DFT results

Calculations on a (110) slab of Au₂Al in Fm-3m (8.5 Å thick) with DFT (PBEsol) (remark: doubtful) yield a vacuum work function of 4.73 eV.
Calculations on a (100) slab of YFePdSi₂ in I-4m2 (7.9 Å thick) with HISS (remark: doubtful) yield a vacuum work function of 4.22 eV.
With HSE06 hybrid DFT, we obtain for a (010) slab of Cs₃NaTe₄ in Immm (9.7 Å thick) a vacuum work function of 3.69 eV.
Calculations on a (110) slab of TiTaMoAl in P4mm (4.6 Å thick) with DFT (PBEsol) yield a vacuum work function of 4.90 eV.